Calculated properties

With LDA, we obtain for KAgBr2 [P-3m1] (under biaxial strain of +1.5% in the (0001) plane, other dimensions fixed) an energy relative to the unstrained cell of 2.714 meV/atom and a mean in-plane stress, positive in tension of 1.045 GPa.
With PBE, we obtain for Ga3As2Sb [P3m1] (under biaxial strain of +2% in the (0001) plane, other dimensions fixed) an energy relative to the unstrained cell of 7.616 meV/atom and a mean in-plane stress, positive in tension of 2.407 GPa.
With r²SCAN, we obtain for cubic Laves phase Au2Pb (+2.4% (110) biaxial strain) (remark: doubtful) an energy relative to the unstrained cell of 7.950 meV/atom.
With PBE, we obtain for ordered Sn0.5Si0.5C [P63mc] (-0.8% (0001) biaxial strain) an energy relative to the unstrained cell of 2.166 meV/atom and a mean in-plane stress, positive in tension of -3.253 GPa.
Calculations on LaMnSi2 [Cmcm] (-2% (010) biaxial strain) with MACE-MPA-0 (machine-learned potential) yield an energy relative to the unstrained cell of 7.720 meV/atom and a mean in-plane stress, positive in tension of -3.336 GPa.
Calculations on ordered Ge0.125Si0.875 [P-4m2] (-1% (001) biaxial strain) with PET-MAD-S 1.6 (machine-learned potential) yield an energy relative to the unstrained cell of 1.917 meV/atom and a mean in-plane stress, positive in tension of -1.518 GPa.
With SevenNet-l3i5 (machine-learned potential), we obtain for Ru2IrCuAl4 [Pmmm] (+0.75% (100) biaxial strain) an energy relative to the unstrained cell of 1.221 meV/atom and a mean in-plane stress, positive in tension of 1.924 GPa.
With PET-OMat-S (machine-learned potential), we obtain for Cd2AsCl [P3m1] (+2% biaxial strain in the (0001) plane) an energy relative to the unstrained cell of 5.703 meV/atom and a mean in-plane stress, positive in tension of 1.400 GPa.
Calculations on Mg3ZnSi2O8 [R-3m] (under biaxial strain of +2.4% in the (0001) plane, other dimensions fixed) with SevenNet-0 (machine-learned potential) yield an energy relative to the unstrained cell of 14.12 meV/atom and a mean in-plane stress, positive in tension of 9.177 GPa.
Calculations on Nb2CN [P4/mmm] ([001]–[110] shear strain: +3%) with PET-OMat-S (machine-learned potential) yield an energy relative to the unstrained cell of 3.043 meV/atom and a shear stress of 2.910 GPa.
With PBEsol, we obtain for Ge2Sb2Se2Te3 [Cm] (+1.5% [100] uniaxial strain) an energy relative to the unstrained cell of 0.992 meV/atom and a uniaxial stress, positive in tension of 0.763 GPa.
With PBEsol, we obtain for half-Heusler titanium cobalt antimonide [F-43m] (-2% (111) biaxial strain) an energy relative to the unstrained cell of 11.77 meV/atom and a mean in-plane stress, positive in tension of -5.684 GPa.
With Tersoff (force field), we obtain for 8H-SiC [P63mc] (+1.6% uniaxial strain along [1-100], other dimensions held) an energy relative to the unstrained cell of 4.114 meV/atom and a uniaxial stress, positive in tension of 8.098 GPa.
With SevenNet-0 (machine-learned potential), we obtain for rhombohedral BaTiO3 [R3m] (-3% uniaxial strain along [0001]) an energy relative to the unstrained cell of 7.626 meV/atom and a uniaxial stress, positive in tension of -6.254 GPa.
With r²SCAN+rVV10, we obtain for Sn2PI [Pmc21] (-2.25% (100) biaxial strain) (remark: doubtful: it includes the strain energy of another functional's geometry) an energy relative to the unstrained cell of 3.790 meV/atom.
With SevenNet-l3i5+D3(BJ) (machine-learned potential), we obtain for HfZrGe2O8 [I-4] (+2% (001) biaxial strain) an energy relative to the unstrained cell of 10.82 meV/atom and a mean in-plane stress, positive in tension of 8.094 GPa.
With PBEsol, we obtain for ordered Sc0.5In0.5N [P4/mmm] (under uniaxial strain of -1.5% in the [100] direction, other dimensions fixed) an energy relative to the unstrained cell of 3.489 meV/atom and a uniaxial stress, positive in tension of -6.021 GPa.
With SevenNet-l3i5 (machine-learned potential), we obtain for α-NiS [P63/mmc] (-1% uniaxial strain along [1-100]) an energy relative to the unstrained cell of 0.199 meV/atom and a uniaxial stress, positive in tension of -0.493 GPa.
Calculations on a two-dimensional crystal of MoTe4Br (-1% in-plane uniaxial strain perpendicular to the shortest lattice vector) with r²SCAN yield an energy relative to the unstrained cell of 0.196 meV/atom and a uniaxial stress, positive in tension of -0.133 N/m.
With PBE+D3(BJ), we obtain for TaWMo2Se8 [Cm] (+2.25% [001] uniaxial strain) an energy relative to the unstrained cell of 5.164 meV/atom and a uniaxial stress, positive in tension of 3.672 GPa.
With WC, we obtain for zinc-blende ZnS (under uniaxial strain of +1% in the [110] direction, other dimensions fixed) an energy relative to the unstrained cell of 0.816 meV/atom and a uniaxial stress, positive in tension of 1.310 GPa.
With LDA, we obtain for ordered Ta0.5Nb0.5P [C2] (-1% (010) biaxial strain) an energy relative to the unstrained cell of 4.017 meV/atom and a mean in-plane stress, positive in tension of -4.256 GPa.
With SevenNet-0 (machine-learned potential), we obtain for Ca2ScVO6 [I4/m] (-2% biaxial strain in the (001) plane) an energy relative to the unstrained cell of 7.265 meV/atom and a mean in-plane stress, positive in tension of -5.093 GPa.
With r²SCAN, we obtain for ordered In0.75Ga0.25P [Cm] (-0.5% [001] uniaxial strain) an energy relative to the unstrained cell of 0.220 meV/atom and a uniaxial stress, positive in tension of -0.528 GPa.
Calculations on BiSbSe2Te [R3m] (under biaxial strain of +1.5% in the (0001) plane, other dimensions fixed) with revPBE+D3 yield an energy relative to the unstrained cell of 3.928 meV/atom and a mean in-plane stress, positive in tension of 1.473 GPa.
With PBE, we obtain for hexagonal La2O3 [P-3m1] (+1% uniaxial strain along [0001]) an energy relative to the unstrained cell of 0.404 meV/atom and a uniaxial stress, positive in tension of 0.915 GPa.
With r²SCAN, we obtain for ordered NiGe0.125Si0.875 [Cm] (+1.6% (001) biaxial strain) (remark: doubtful) an energy relative to the unstrained cell of 4.651 meV/atom.
With rigid-ion Morse (force field), we obtain for theta-aluminum oxide (+0.8% [010] uniaxial strain) an energy relative to the unstrained cell of 0.548 meV/atom and a uniaxial stress, positive in tension of 2.377 GPa.
With MACE-MPA-0 (machine-learned potential), we obtain for IrWO5 [Amm2] (+0.8% (001) biaxial strain) an energy relative to the unstrained cell of 2.419 meV/atom and a mean in-plane stress, positive in tension of 3.471 GPa.
Calculations on wurtzite aluminum nitride (under biaxial strain of +2.4% in the (11-20) plane, other dimensions fixed) with PBE+D3 yield an energy relative to the unstrained cell of 16.93 meV/atom and a mean in-plane stress, positive in tension of 10.18 GPa.
Calculations on CuAu-I ordered InGaAs2 [P-4m2] (+1.5% uniaxial strain along [110]) with PBE yield an energy relative to the unstrained cell of 0.931 meV/atom and a uniaxial stress, positive in tension of 0.836 GPa.
With PET-OMat-S (machine-learned potential), we obtain for Ni2Cu3Al2 [R3m] (-1% (0001) biaxial strain) an energy relative to the unstrained cell of 1.892 meV/atom and a mean in-plane stress, positive in tension of -2.487 GPa.